Computed values

When V6AlSb (Pm-3) is calculated with r2SCAN, the mean net atomic charge of V from Bader analysis is 0.23 e, the mean net atomic charge of Al from Bader analysis is 0.05 e and the mean net atomic charge of Sb from Bader analysis is -1.42 e.
When BaPdCu (P-6m2) is calculated with r2SCAN, the mean net atomic charge of Ba from Bader analysis is 1.26 e, the mean net atomic charge of Pd from Bader analysis is -0.92 e and the mean net atomic charge of Cu from Bader analysis is -0.34 e.
We ran r2SCAN on Hf6MnP2 (P-62m) and found that its mean net atomic charge of Hf from Bader analysis is 0.98 e, its mean net atomic charge of Mn from Bader analysis is -1.85 e and its mean net atomic charge of P from Bader analysis is -2.00 e.
We ran r2SCAN on Th2Zn17 (R-3m) and found that its mean net atomic charge of Th from Bader analysis is 1.59 e and its mean net atomic charge of Zn from Bader analysis is -0.19 e.